[MS2] Be4FeSi (space group F-43m, cubic) (remark: doubtful: it includes the strain energy of another functional's geometry): energy of formation = -0.14 eV/atom